Calculations on VIr2Rh [P4/mmm] (+1% biaxial strain in the (110) plane) with r²SCAN yield an out-of-plane strain normal to (110) of -0.507 %.